Computed values

- clean Si(111)-2×2 with adatoms, band of the symmetric Si-H stretch of SiH2 bonded to two Si (one mode per cell) at the reacting site after the step Si2H6(g) → Si2H5* + H* (at an adatom and the nearest rest atom (bare Si and bare Si)), A_cell = 1.5 nm²: rev-vdW-DF2 (remark: the product may have lower forms) average length of the bonds undergoing the stretching vibration 1.503 Å
- OCH3-functionalized (101) face of α-cristobalite SiO2 (4.9 groups/nm²), band of the antisymmetric C-H stretch of CH3 bonded to O (16 modes per cell), A_cell = 1.6 nm²: DFT-PBEsol average length of the bonds undergoing the stretching vibration 1.104 Å
- hydroxylated α-Al2O3(0001), with 15.3 bridging OH per nm², band of the C-H stretch of CH3 bonded to O (one mode per cell) at the reacting site after the step O-H* + Hf(OMe)4 → O-Hf(OMe)3* + MeOH, 1.4 nm² cell: rev-vdW-DF2 (remark: the product may have lower forms) average length of the bonds undergoing the stretching vibration 1.109 Å
- β-Si3N4(0001) covered with NH2 (6.0 nm⁻²) and NH (6.0 nm⁻²), band of the symmetric N-H stretch of hydrogen-bonded NH2 bonded to Si (the lower in wavenumber of 2 such; 2 modes per cell) at the reacting site after the step N-MoF5* + N2H4 → N-MoF4(NHNH2)* + HF (earlier: MoF6 binds at N-H and loses F as HF; one surface proton had also moved), A_cell = 1.5 nm²: r2SCAN+rVV10 (remark: the product may have lower forms) average length of the bonds undergoing the stretching vibration 1.015 Å, bond-projected interatomic force constant in Cartesian coordinates 40.5 eV/Å², hydrogen-bond length from H to F or N 2.13 Å